DFT results

r2SCAN+rVV10 gives the (0 0 1) surface plane of Ni4SrP2 in P42/mnm (3.5 Å film) a calculated band gap of 0.00 eV. EAM (force field) gives Al5Ti in Cmmm (remark: doubtful: it relaxed to a cell whose proportions differ from the given one's by over 8%) a volume of 16.5 Å³/atom.